C3H13Cl2N3OPt (P-1) was studied in r²SCAN+rVV10, where its principal component of the electric field gradient at the oxygen site equals -13.4 ×10²¹ V/m², its (Vxx − Vyy)/Vzz at the O site equals 0.42, its absolute value of eQV_zz/h at the oxygen nucleus equals 8.31 MHz and its position of the highest-frequency peak in the oxygen NQR spectrum equals 2.41 MHz.

Y3RuAl3Ge2 (P-62m) was studied in r2SCAN meta-GGA, where its principal component of the electric field gradient at the aluminum site equals -3.71 ×10²¹ V/m², its (Vxx − Vyy)/Vzz at the Al site equals 0.34, its absolute value of eQV_zz/h at the aluminum nucleus equals 13.2 MHz, its position of the highest-frequency peak in the aluminum NQR spectrum equals 3.86 MHz, its principal component of the electric field gradient at the germanium site equals -7.72 ×10²¹ V/m² and its (Vxx − Vyy)/Vzz at the Ge site equals 0.00.

NbPd4Al5 (P4/mmm) was studied in r2SCAN meta-GGA, where its principal component of the electric field gradient at the niobium site equals 5.63 ×10²¹ V/m², its (Vxx − Vyy)/Vzz at the Nb site equals 0.00, its absolute value of eQV_zz/h at the niobium nucleus equals 43.6 MHz and its position of the highest-frequency peak in the niobium NQR spectrum equals 7.27 MHz.

Within r2SCAN meta-GGA, NaCoTiSe3 (P21/m) is found to have a principal component of the electric field gradient at the sodium site of 0.58 ×10²¹ V/m², a (Vxx − Vyy)/Vzz at the Na site of 0.13, an absolute value of eQV_zz/h at the sodium nucleus of 1.45 MHz, a position of the highest-frequency peak in the sodium NQR spectrum of 0.725 MHz, a principal component of the electric field gradient at the cobalt site of 2.52 ×10²¹ V/m² and a (Vxx − Vyy)/Vzz at the Co site of 0.72.

Within r2SCAN meta-GGA, Sc6Mg5Sb (Cmmm) is found to have a principal component of the electric field gradient at the antimony site of -1.87 ×10²¹ V/m², a (Vxx − Vyy)/Vzz at the Sb site of 0.92, an absolute value of eQV_zz/h at the antimony nucleus of 24.6 MHz and a position of the highest-frequency peak in the antimony NQR spectrum of 6.59 MHz.

Ni3GeS (Pmc21) was studied in r2SCAN meta-GGA, where its principal component of the electric field gradient at the germanium site equals 11.9 ×10²¹ V/m², its (Vxx − Vyy)/Vzz at the Ge site equals 0.19, its absolute value of eQV_zz/h at the germanium nucleus equals 56.5 MHz, its position of the highest-frequency peak in the germanium NQR spectrum equals 9.39 MHz, its principal component of the electric field gradient at the sulfur site equals 1.21 ×10²¹ V/m² and its (Vxx − Vyy)/Vzz at the S site equals 0.81.

Au7Al3 (P63mc) was studied in r2SCAN meta-GGA, where its principal component of the electric field gradient at the aluminum site equals 0.55 ×10²¹ V/m², its (Vxx − Vyy)/Vzz at the Al site equals 0.39, its absolute value of eQV_zz/h at the aluminum nucleus equals 1.95 MHz and its position of the highest-frequency peak in the aluminum NQR spectrum equals 0.568 MHz.

LiPuVF6 (P-31c) was studied in r²SCAN+U, where its principal component of the electric field gradient at the lithium site equals -0.044 ×10²¹ V/m², its (Vxx − Vyy)/Vzz at the Li site equals 0.24, its absolute value of eQV_zz/h at the lithium nucleus equals 0.043 MHz, its position of the highest-frequency peak in the lithium NQR spectrum equals 0.022 MHz, its principal component of the electric field gradient at the vanadium site equals 0.24 ×10²¹ V/m² and its (Vxx − Vyy)/Vzz at the V site equals 0.11.